Q: What does DFT-r2SCAN give for NbCoPd7 [Imm2]?
A: The rigidity modulus is 69 GPa and the E is 186 GPa.

Q: What does DFT-r2SCAN give for Cu3O4 [Pnnm, orthorhombic]?
A: The density ρ is 5.35 g cm⁻³, the E_coh per atom is 3.91 eV atom⁻¹ and the DOS(EF) is 0.202 per eV per atom.

Task: estimate the DFT-r2SCAN result for the (021) surface of Mn2CrTeS2 [Ibam].
Answer: surface energy per unit area 0.44 J m-2

Task: estimate the r²SCAN+rVV10 result for SnW2Se6 [P3, trigonal].
Answer: volume 23.4 A^3/atom

Task: estimate the r²SCAN+U result for Mo3O5 [P-3c1, trigonal].
Answer: magnetization M 0.00 μB per atom

Q: What does r²SCAN+rVV10 give for SnSi2O5 [C2]?
A: The heat of formation is -2.63 eV atom⁻¹.

Task: estimate the DFT-HSE06 result for La5P3Te [Cmcm, orthorhombic].
Answer: heat of formation -1.64 eV atom⁻¹

Q: What does DFT-r2SCAN give for PdB3 [P-1, triclinic]?
A: The heat of formation is -0.02 eV atom⁻¹.

Q: What does r²SCAN+U give for ScF3 [Pnma] (no spin)?
A: The heat of formation is -4.24 eV atom⁻¹.
In experiments on ScF3 (Pm-3m), the formation enthalpy is -4.2214 eV/atom (298 K).

Task: estimate the DFT-r2SCAN result for LiLaTc2O6 [R3, rhombohedral].
Answer: magnetization M 0.00 μB per atom

Task: estimate the DFT-r2SCAN result for niobium oxide phosphate [C2/c, monoclinic].
Answer: density ρ 4.09 g cm⁻³ and E_coh per atom 5.90 eV atom⁻¹

Task: estimate the DFT-HSE06 result for Ni2InAlO5 [P21, monoclinic].
Answer: volume 10.6 A^3/atom